{"compound": "Rb2NbO3F", "space_group": "I4mm", "method": "r2SCAN shifted to the HSE06 gap", "refractive index at 589 nm (across c)": 1.96, "refractive index at 589 nm (along c)": 1.84}
{"compound": "NiSb2F8·6H2O", "space_group": "P21/c", "method": "r2SCAN+U+rVV10 shifted to the HSE06 gap", "refractive index at 589 nm (at 4° from a)": 1.55, "refractive index at 589 nm (nearly perpendicular to the ab plane)": 1.59, "refractive index at 589 nm (along b)": 1.60}
{"compound": "C₂₀H₁₄O₁₀Zn", "space_group": "P-1, #2", "method": "r2SCAN+rVV10 shifted to the HSE06 gap", "refractive index at 589 nm (at 10° from b)": 1.57, "refractive index at 589 nm (at 29° from a)": 1.93, "refractive index at 589 nm (at 26° from c)": 2.32}
{"compound": "BaAu₂SiSe₃S", "space_group": "P1, #1", "method": "r2SCAN+rVV10 shifted to the HSE06 gap", "refractive index at 589 nm (at 40° from c)": 2.72, "refractive index at 589 nm (at 55° from c)": 2.86, "refractive index at 589 nm (at 21° from a)": 2.94}
{"compound": "Ta₃P₆TeO₂₄", "space_group": "R3, #146", "method": "r2SCAN shifted to the HSE06 gap", "refractive index at 589 nm (across c)": 1.74, "refractive index at 589 nm (along c)": 1.47}
{"compound": "K₂SeI₆", "space_group": "I4/m, #87", "method": "r2SCAN+rVV10 shifted to the HSE06 gap", "refractive index at 589 nm (across c)": 4.44, "refractive index at 589 nm (along c)": 3.67}
{"compound": "RaV₂O₅", "space_group": "Pmmn, #59", "method": "r2SCAN+U shifted to the HSE06 gap", "refractive index at 589 nm (along a)": 2.00, "refractive index at 589 nm (along b)": 1.99, "refractive index at 589 nm (along c)": 2.12}
{"compound": "Na₄PrEr₃S₈", "space_group": "R-3m, #166", "method": "r2SCAN shifted to the HSE06 gap", "refractive index at 589 nm (across c)": 2.38, "refractive index at 589 nm (along c)": 2.23}